compound & symmetry & functional & result & expt. \\
\hline
BeO3Si & #39 & r2SCAN, fully quasi-harmonic & mean linear thermal expansion coefficient at room temperature within the full quasi-harmonic approximation (r2SCAN) 3.3 10⁻⁶/K & - \\
B2Be & #194 & PBE & calculated density 2.61 g cm⁻³; E_hull (compound itself excluded from the hull) 135 meV atom⁻¹; energy of cohesion 5.29 eV per atom; density of states at the Fermi level 0.04 per eV per atom & B2Be (hexagonal, P6/mmm): density 2.42 g/cm³ (theoretical density) \\
IrSi3P3 & Cm & r2SCAN+rVV10 & net magnetic moment μ 0.00 μ_B/atom & - \\
CsBCl4 & Pnma & r2SCAN+rVV10 & average volume per atom 27.8 Å³ per atom & - \\
CdI2-type YbI2 & P-3m1 & PBE & calculated density 5.12 g cm⁻³; energy of cohesion 2.96 eV per atom & density 5.8 g/cm³ (hexagonal) \\
KSrTaO4 & Cmcm & HSE06 & calculated minimum direct energy gap 5.08 eV; calculated density 5.86 g cm⁻³ & - \\
KNaO5Ti2 & #8 & r2SCAN & net magnetic moment μ 0.00 μ_B/atom & - \\
VCoB3 & Cmcm & PBE & calculated density 5.58 g cm⁻³; E_hull (compound itself excluded from the hull) 338 meV atom⁻¹; energy of cohesion 6.11 eV per atom; density of states at the Fermi level 0.52 per eV per atom & - \\